Simulation summary

1. CuBiSrSe$_3$ (P2$_1$/m, No. 11): r²SCAN + SOC (remark: The undoped crystal's own electrons and holes change the coefficient by 10 μV/K or more up to 10¹⁸ per cm³ at 300 K, up to 10¹⁹ at 600 K and up to 10²⁰ at 900 K, and the second set's often at heavier doping and lower temperature too. Those values, of which some even have their sign reversed, hang on the gap, and on giving electrons and holes the same relaxation time. r2SCAN usually makes a gap too narrow. HSE06 gives these bands a gap of 0.93 eV) thermopower S at 300 K (undoped, direction of third-highest electrical conductivity) -80 μV/K, thermopower S at 600 K (undoped, direction of third-highest electrical conductivity) -134 μV/K, thermopower S at 900 K (undoped, direction of third-highest electrical conductivity) -137 μV/K
2. Ba2SrGa2As4 (C2/m): r²SCAN + SOC (remark: The undoped crystal's own electrons and holes change the coefficient by 10 μV/K or more up to 10¹⁹ per cm³ at 300 K, up to 10²⁰ at 600 K and up to 10²⁰ at 900 K, and the second set's often at heavier doping and lower temperature too. Those values, of which some even have their sign reversed, hang on the gap, and on giving electrons and holes the same relaxation time. r2SCAN usually makes a gap too narrow. HSE06 gives these bands a gap of 0.44 eV) thermopower S at 300 K (undoped, direction of third-highest electrical conductivity) 105 μV/K, thermopower S at 600 K (undoped, direction of third-highest electrical conductivity) 62 μV/K, thermopower S at 900 K (undoped, direction of third-highest electrical conductivity) 48 μV/K
3. chalcopyrite zinc tin arsenide: r²SCAN + SOC (remark: The undoped crystal's own electrons and holes change the coefficient by 10 μV/K or more up to 10¹⁸ per cm³ at 600 K and up to 10¹⁹ at 900 K, and the second set's often at heavier doping and lower temperature too. Those values, of which some even have their sign reversed, hang on the gap, and on giving electrons and holes the same relaxation time. r2SCAN usually makes a gap too narrow. HSE06 gives these bands a gap of 0.71 eV) intrinsic Seebeck coefficient along the a axis at 300 K -393 μV/K, intrinsic Seebeck coefficient along the a axis at 600 K -190 μV/K, intrinsic Seebeck coefficient along the a axis at 900 K -132 μV/K, thermoelectric power of the undoped crystal parallel to the c axis at 300 K -389 μV/K, thermoelectric power of the undoped crystal parallel to the c axis at 600 K -186 μV/K, thermoelectric power of the undoped crystal parallel to the c axis at 900 K -128 μV/K
4. skutterudite iridium triphosphide (Im$\bar{3}$, No. 204): r²SCAN + SOC (remark: The undoped crystal's own electrons and holes change the coefficient by 10 μV/K or more up to 10¹⁸ per cm³ at 600 K and up to 10¹⁹ at 900 K, and the second set's often at heavier doping and lower temperature too. Those values hang on the gap, and on giving electrons and holes the same relaxation time. r2SCAN usually makes a gap too narrow. HSE06 gives these bands a gap of 0.78 eV) thermopower S (undoped, T = 300 K) 367 μV/K, thermopower S (undoped, T = 600 K) 185 μV/K, thermopower S (undoped, T = 900 K) 129 μV/K
5. Cd2Sn2Sb3As (C2): r²SCAN + SOC (remark: The undoped crystal's own electrons and holes change the coefficient by 10 μV/K or more up to 10¹⁹ per cm³ at 300 K, up to 10¹⁹ at 600 K and up to 10²⁰ at 900 K, and the second set's often at heavier doping and lower temperature too. Those values, of which some even have their sign reversed, hang on the gap, and on giving electrons and holes the same relaxation time. r2SCAN usually makes a gap too narrow. HSE06 gives these bands a gap of 0.04 eV) thermopower S (undoped, T = 300 K) -70 μV/K, thermopower S (undoped, T = 600 K) -74 μV/K, thermopower S (undoped, T = 900 K) -91 μV/K
6. MgCd4Te5 (R3m): r²SCAN + SOC intrinsic Seebeck coefficient along the a axis at 600 K -648 μV/K, intrinsic Seebeck coefficient along the a axis at 900 K -448 μV/K
7. AgIO4 (I41/a): r²SCAN + SOC (remark: The undoped crystal's own electrons and holes change the coefficient by 10 μV/K or more up to 10¹⁸ per cm³ at 300 K, up to 10²⁰ at 600 K and up to 10²¹ at 900 K, and the second set's often at heavier doping and lower temperature too. Those values, of which some even have their sign reversed, hang on the gap, and on giving electrons and holes the same relaxation time. r2SCAN usually makes a gap too narrow. HSE06 gives these bands a gap of 1.62 eV; The holes are so heavy that they may hop rather than move in bands, which the calculation assumes) intrinsic Seebeck coefficient along the a axis at 300 K -521 μV/K, intrinsic Seebeck coefficient along the a axis at 600 K -283 μV/K, intrinsic Seebeck coefficient along the a axis at 900 K -208 μV/K, thermoelectric power of the undoped crystal parallel to the c axis at 300 K -624 μV/K, thermoelectric power of the undoped crystal parallel to the c axis at 600 K -322 μV/K, thermoelectric power of the undoped crystal parallel to the c axis at 900 K -230 μV/K
8. beta-Sr$_2$GeN$_2$: HSE06 + SOC thermopower S (undoped, T = 300 K) -11 μV/K, thermopower S (undoped, T = 600 K) -13 μV/K, thermopower S (undoped, T = 900 K) -14 μV/K